r2SCAN+rVV10 run on bare TiN(100), MoCl5 adsorbed on a full inhibitor layer of HCOOH (bound by HCOOH → CHO2* + ½ H2; 5.6 per nm²), 1.78 nm² cell (remark: the adsorbed precursor is ionized, so this holds only at about one per cell) finished: minimum Cl(molecule)–H(inhibitor) distance = 2.48 Å, height of the precursor Mo atom above the topmost heavy atom of the undisturbed layer = 3.3 Å, q_Bader of the adsorbed molecule = -0.75 e